Simulation summary

| compound | theory | result |
|---|---|---|
| a Σ11(332) grain boundary in Mo with O for its roomy atom and S for its tight atom | HSE06 (our DFT code, on a learned potential's structure, coarse mesh) | E_seg per defect -1.72 eV |
| Σ5(310) GB in Ir with interstitial Si at site 1 | r2SCAN (our DFT code, on a learned potential's structure, grain ang: 15, mesh ang: 32, relaxed ang: 10) | E_seg per defect -1.29 eV |
| P-doped W Σ3(112) GB (substitution at the compact site) | r2SCAN (VASP, on a learned potential's structure, cutoff ev: 450, mesh ang: 32, semicore: True) | E_seg per defect -0.9 eV; specific grain-boundary energy -0.32 J m-2 |
| (10-14) GB in Ru with C inserted in interstice 1 | r2SCAN (VASP, on a learned potential's structure, cutoff ev: 450, mesh ang: 32, semicore: True) | E_seg per defect -1.63 eV; specific grain-boundary energy 0.92 J m-2 |
| a (10-11) grain boundary in Ru with O in hole 1 and O in hole 2 | LDA (VASP, on a learned potential's structure, mesh ang: 32) | E_seg per defect -1.99 eV; specific grain-boundary energy -4.28 J m-2 |
| a Σ17(410) grain boundary in Cu, second form, with C in hole 2 | r²SCAN | E_seg per defect -0.57 eV; excess volume per unit area 0.466 Å |
| Rh Σ11(113) with O_i at GB site 1 | HSE06 (VASP, on a learned potential's structure, coarse mesh) | E_seg per defect -0.58 eV; specific grain-boundary energy -0.2 J m-2 |
| Σ = 17 (410) CSL boundary in copper whose large-volume site is occupied by a substitutional oxygen impurity | r2SCAN (our DFT code, on a learned potential's structure, grain ang: 14, mesh ang: 45, relaxed ang: 10) | E_seg per defect -1.04 eV |
| Σ27(552) Mo GB with S_i in cavity 1 | r2SCAN (our DFT code, on a learned potential's structure, coarse mesh) | E_seg per defect -2.74 eV; specific grain-boundary energy 1.11 J m-2 |
| Rh Σ11(113) with S_i at GB site 1 | r²SCAN | E_seg per defect -0.78 eV; excess volume per unit area 1.14 Å |
| Σ19 grain boundary on the (331) plane of cobalt with nitrogen in interstitial hole 1 | r²SCAN | E_seg per defect -0.81 eV; specific grain-boundary energy 0.38 J m-2; excess volume per unit area 0.395 Å; area-specific resistance 0.972 fΩ m² |
| a Σ3(112) grain boundary in Cu with S in hole 1 and O for its tight atom | PET-MAD (a learned potential, grain ang: 14, relaxed ang: 9) | E_seg per defect -0.48 eV; excess volume per unit area 1.54 Å |
| (11-22) GB in Ru with C and O interstitials at sites 1 and 3 respectively | HSE06 (our DFT code, on a learned potential's structure, coarse mesh) | E_seg per defect -0.76 eV; specific grain-boundary energy -0.19 J m-2 |
| a (21-30) grain boundary in Ru with S in hole 1 | LDA (Quantum ESPRESSO, on a learned potential's structure) | E_seg per defect -2.89 eV; specific grain-boundary energy 0.55 J m-2 |
| Σ17(410) grain boundary in Cu with C at both interstitial site 2 and the loose substitutional site, and S at the tight substitutional site | LDA (VASP, on a learned potential's structure, mesh ang: 32) | E_seg per defect -1.25 eV; specific grain-boundary energy -1.23 J m-2 |
| Σ = 11 (332) CSL boundary in copper with C inserted in void 1 and O in place of the loosely packed Cu atom | r2SCAN (our DFT code, on a learned potential's structure, cutoff ev: 700, mesh ang: 32) | E_seg per defect -0.95 eV |